a-SiO2 with 4.1 Si-CH3 groups/nm², etch step (*O)2Si(CH3)2 + HF(g) → (*O)SiF(CH3)2 + *OH (HF breaking the Si-O back bond), cleavage of the 1.65 Å bond of the Si initially coordinated by O at 1.64 and 1.65 Å and C at 1.84 and 1.85 Å, cell area 1.45 nm² / r2SCAN+rVV10 (remark: this method missed its lab check on barriers; may include the release of crowding strain; one patch of a glass that a learned potential made; one site of one small amorphous model) / activation energy from the adsorbed state: 1.29 eV / saddle-point energy relative to the separated-reactant asymptote: 0.85 eV / reverse barrier: 1.18 eV
Si(100)-(2×1):H with one H on each dimer atom, etch step (*Si)2(*SiH)SiCl + HCl(g) → (*Si)(*SiH)SiCl2 + *SiH (HCl breaking the Si-Si back bond), lateral cell area of 1.18 nm² / ωB97M-V//r2SCAN+rVV10 (remark: r2SCAN+rVV10 missed its lab check on barriers; other bonds change too) / activation energy from the adsorbed state: 1.71 eV / saddle-point energy relative to the separated reactants: 1.52 eV / reverse barrier: 1.73 eV / highest overall barrier between any state and a later state on the energy profile: 1.71 eV
clean TiN(100), reaction HfCp(NMe2)3 → Hf(C5H5)(NMe2)2* + NMe2* (dissociative adsorption), 1.16 nm² slab cell / RPBE//r2SCAN+rVV10 (remark: r2SCAN+rVV10 missed its lab check on barriers; crowded by its periodic images; its electronic state is in doubt) / activation energy from the adsorbed state: 0.67 eV / ΔE_TS with reactants at infinite separation as reference: 2.35 eV / reverse barrier: 1.28 eV / energetic span δE, max(E_j − E_i) with state j after state i: 2.35 eV
a-Ta2O5 with a surface OH coverage of 4.7 per nm², reaction C5H13O3Si* + H2O → C5H14O3Si + OH* at a full inhibitor layer of trimethoxy(propyl)silane (bound by Si(nPr)(OMe)3 + H* → SiC5H13O2* + CH4O; 1.6 per nm²), lateral cell area: 1.27 nm² / ωB97M-V//r2SCAN+rVV10 (remark: r2SCAN+rVV10 missed its lab check on layers' densities and losses; one patch of a glass that a learned potential made; the slab has a lower form) / activation barrier from the adsorbed state: 1.21 eV / ΔE‡ relative to the separated reactants: 0.71 eV / energy of the adsorbed products relative to the separated reactants: 0.08 eV / overall reaction energy, separated reactants to separated products: 1.59 eV / reaction energy for desorption of the gaseous product: 1.51 eV
Si0.5Ge0.5(100)-(2×1) slab whose dimer atoms each carry one H, reaction Si-H* + BCl3 → Si-BCl2* + HCl (ligand exchange on a hydrogen-ended surface), 1.22 nm² slab cell / ωB97M-V//r2SCAN+rVV10 (remark: not checked against measurements; one random arrangement of the alloy) / activation energy from the adsorbed state: 1.75 eV / ΔE_TS with reactants at infinite separation as reference: 1.40 eV / reverse activation energy from the adsorbed products: 1.06 eV / energetic span of the reaction path, desorption included (largest rise from any state to a later one): 1.75 eV
amorphous Si3N4 with surface densities of 4.3 NH2 and 4.3 NH per nm², reaction NH2* + HexSH → C6H13S* + NH3 (HexSH = hexanethiol), lateral cell area: 1.16 nm² / r2SCAN+rVV10 (remark: this method missed its lab check on barriers; a higher saddle may lie on the way; its edge-sharing tetrahedra may be unusually reactive; one patch of a glass that a learned potential made; the slab has a lower form) / activation barrier from the adsorbed state: 0.98 eV / ΔE‡ relative to the separated reactants: 0.12 eV
hydrogen-terminated germanium (111) with one Ge-H bond per top-layer atom, etch step (*Ge)2GeF2 + HF(g) → (*Ge)GeF3 + *GeH (HF breaking the Ge-Ge back bond; once the site has reacted with 1 HF), periodic slab with a lateral area of 1.25 nm² / HSE06-D3(BJ)//r2SCAN+rVV10 (remark: r2SCAN+rVV10 missed its lab check on barriers) / activation energy from the adsorbed state: 1.83 eV / saddle-point energy relative to the separated-reactant asymptote: 1.45 eV / reverse barrier: 1.40 eV
Pt(111) (clean surface), reaction SiMe2(NMe2)2 → C6H17N2Si* + H* (by C-H scission; SiMe2(NMe2)2 = bis(dimethylamino)dimethylsilane), lateral cell area: 1.07 nm² / rev-vdW-DF2//r2SCAN+rVV10 (remark: r2SCAN+rVV10 missed its lab check on barriers; its electronic state is in doubt) / activation barrier from the adsorbed state: 0.65 eV / ΔE‡ relative to the separated reactants: -0.93 eV